Crystal & Case & Functional & Remark & RMS field spread σ$_{B}$ of the whole In, Ga and H EPR hyperfine pattern about its center of gravity [mT] & Residual In, Ga and H hyperfine-induced ESR width without the dominant nucleus (SD of the full spectrum about its centre) [mT] & Fractional spin participation ratio in a supercell of approximately 170 atoms \\
\hline
melt-quenched amorphous InGaZnO$_{4}$ (quench rate 3 K/ps) & interstitial H (charge 0; as H on metal; nearest metals Zn at 1.7 Å, Zn at 1.7 Å, Ga at 2.8 Å, In at 3.1 Å and In at 3.2 Å) & HSE06 on r2SCAN geometries & not checked against measurements; a learned potential made the glass; the structure isn't a minimum in HSE06; this form is never the stable one in HSE06 & 15.8 & 7.9 & 0.040 \\